Simulation summary

| compound | space group | system | functional | remark | result |
|---|---|---|---|---|---|
| gaseous Ru(OH)4⁺ | - | cation of: tetrahydroxoruthenium | ωB97M-V//ωB97X-D3(BJ) | - | spin degeneracy of the electronic ground state 2 |
| am-InGaZnO$_{4}$ | - | Ga atom (bonded to 4 O; 3.10 Å from the defect) at an O vacancy holding two H (charge 0; as two H on metals; the missing O was bonded to 2 Ga and 1 Zn; nearest metals Ga at 1.9 Å, Zn at 2.1 Å, Ga at 2.5 Å, Ga at 3.1 Å and Zn at 3.4 Å) | DFT (r2SCAN) | such values missed their lab check; a learned potential made the glass; the sign means little, as η is near 1 | NQCC C_Q for Ga-71 -16.9 MHz; η$_{Q}$ 0.96 |
| a-GaZnO (Ga:Zn = 1:1) | - | O atom (bonded to 2 Ga and 2 Zn; to 2 Ga and 1 Zn without the defect; 2.50 Å from the defect) at an O vacancy holding one H (charge -1; as H on metal; the missing O was bonded to 1 Ga and 3 Zn; nearest metals Ga at 1.5 Å, Zn at 1.7 Å, Zn at 1.8 Å, Zn at 2.0 Å and Ga at 3.3 Å) | LAK on r²SCAN geometries | such values missed their lab check; a learned potential made the glass; metals trap two of the electrons, and in HSE06 such forms are almost never as stable as charge +1 | ¹⁷O QCC (C_Q) 4.56 MHz |
| NH$_{3}$ adsorbed on Mo(321) with an C precoverage of 9.0 nm⁻² | - | 1.11 nm² cell | RPBE//rev-vdW-DF2 | the same calculation in rev-vdW-DF2 missed its lab check on clean surfaces; the surface itself rearranges; the search may have missed a lower arrangement of the layer; may include a further rebuilding of the surface | adsorption energy ΔE$_{ads}$ (exothermic negative) -0.88 eV; change in adsorption energy relative to the clean surface (positive = weaker binding) -0.12 eV |
| supported Ta_3 cluster on bare GaN(10$\bar{1}$0) | - | lowest flat-lying form | r²SCAN+rVV10 | the flat form isn't level | minimum Ta–Ta distance within the cluster 2.52 Å; nearest-neighbour distance to surface N 1.96 Å; cluster charge by Bader (QTAIM) partitioning 2.41 e; μ$_{spin}$(cluster), Hirshfeld 0.3 μ_B; binding energy of the cluster to the surface, relative to the free cluster in the same frozen geometry (positive if bound) 12.66 eV |
| free pair of neutral krypton and strontium atoms | - | lowest electronic state found, classical scattering by the repulsive part of the potential, Kr striking Sr at rest, by laboratory energy | scalar-relativistic r²SCAN | not checked against measurements | nuclear contribution to the stopping cross section at 196 eV 517 eV Å²; nuclear contribution to the stopping cross section at 587 eV 897 eV Å²; nuclear contribution to the stopping cross section at 1956 eV 1510 eV Å²; nuclear contribution to the stopping cross section at 5869 eV 2380 eV Å² |
| Ir(111) slab, initially bare, with N surface coverage of 5.2 atoms per square nanometre | - | 0.76 nm² cell | r²SCAN+rVV10 | this method missed its lab check on level shifts | electron work function 6.04 eV; ΔWF vs. unmodified surface 0.39 eV |
| amorphous In-Zn oxide (In:Zn = 1:5) | - | O atom (bonded to 1 In and 3 Zn; 2.52 Å from the defect) at an O vacancy holding two H (charge 0; as two H on metals; the missing O was bonded to 3 In; nearest metals In at 2.0 Å, In at 2.3 Å, In at 2.8 Å, Zn at 3.5 Å and Zn at 3.6 Å) | DFT (r2SCAN) | such values missed their lab check; a learned potential made the glass | ¹⁷O QCC (C_Q) -2.20 MHz; η$_{Q}$ 0.15 |
| vapor-phase BCl$_{3}$ addition to MoO$_{2}$Br$_{2}$ producing MoO(BCl$_{2}$O)Br$_{2}$Cl | - | - | transition-state theory with Eckart tunneling on r²SCAN-D4//ωB97X-D3(BJ) | not checked against measurements; may be far slower at low pressure | log10(k$_{∞}$/cm³ molecule⁻¹ s⁻¹) at 100 °C -16.3; log10(k$_{∞}$/cm³ molecule⁻¹ s⁻¹) at 200 °C -16.1; log10(k$_{∞}$/cm³ molecule⁻¹ s⁻¹) at 300 °C -15.9; log10(k$_{∞}$/cm³ molecule⁻¹ s⁻¹) at 400 °C -15.8 |
| gas-phase reaction Al(acac)Cl2 → Al(CH3)Cl2 + CH3C(O)CHCO | - | acac: acetylacetonate | optB88-vdW//PBE0-D3(BJ) | not checked against measurements | enthalpy of reaction at 298 K 342.8 kJ mol⁻¹ |
| free pair of neutral magnesium and iron atoms | - | lowest electronic state found, head-on collision, by centre-of-mass energy | scalar-relativistic ωB97M-V | not checked against measurements | distance of closest approach at 1000 eV 0.4266 Å; distance of closest approach at 3000 eV 0.2808 Å |
| Ti at the (21-31) twin boundary in hcp Ru | - | substituting for Ru, 3.21 solute atoms per nm² | r²SCAN + Landauer transport | this method missed its lab check on pure metals' clean boundaries; may not be converged | additional specific resistance due to the solute 0.109 fΩ m²; area-specific resistance 0.877 fΩ m²; mean electron reflection probability 57.0 %; ballistic Landauer conductance per unit area 0.6508 ×10¹⁵ S/m² |
| the gas-phase addition MoOCl3 + CH3OH → Mo(CH3O)(OH)Cl3 | - | - | ωB97X-D3(BJ) | - | first reactant's Hirshfeld charge on molybdenum 0.76 e; R_H–O (reacting bond in reactant 2) 0.96 Å; Mayer bond order of the second reactant's reacting hydrogen–oxygen bond 0.98 |
| Al$_{3}$Nb (niobium trialuminide) | I4/mmm, tetragonal | 0.2 at.% excess Nb, D022 structure | RPBE + transition-state theory with r²SCAN vibrations | the same calculation in r2SCAN missed its lab check on diffusion in compounds; leaves out a mechanism that could be faster; a lower path may exist | activation energy for net-transport (non-tracer) diffusion of Nb along the c axis at 300 °C 2.53 eV; base-10 logarithm of the net-transport diffusion coefficient of niobium along [001], as distinct from its tracer value, in cm²/s at 100 °C -37.9; base-10 logarithm of the net-transport diffusion coefficient of niobium along [001], as distinct from its tracer value, in cm²/s at 300 °C -26.0; base-10 logarithm of the net-transport diffusion coefficient of niobium along [001], as distinct from its tracer value, in cm²/s at 400 °C -22.7 |
| a shorted capacitor of wurtzite GaN (0001) between N-ended MoN(0001) electrodes | - | 8 cation planes thick, NiAs-type MoN strained to fit the film, abrupt single-domain model | PBEsol in Quantum ESPRESSO on r²SCAN+rVV10 geometries | the same calculation in HSE06 missed its lab check; an electrode reconstructed; carriers spilled into the film in r2SCAN+rVV10, so barriers and fields reflect a pinned band edge, not the interface; in GaN, electron barriers came out too high and hole barriers too low | conduction-band offset from the electrode Fermi level (P away from the interface) -0.82 eV; Φ$_{n}$ (P pointing toward the interface) 1.30 eV; E$_{F}$ − E$_{V}$ at the interface that the polarisation points away from 2.70 eV; depth of the valence-band maximum below the electrode Fermi level (P toward the interface) 0.58 eV |
| reaction Rh(EtCp)* → Rh(cyclo[C(CHCH3)CHCHCHCH])* + H* on Rh(111) precovered with 3.0 I per nm² | - | 1.01 nm² cell | rev-vdW-DF2 | this method puts whole depositions too far uphill | Δ$_{r}$E for separately adsorbed species -0.18 eV |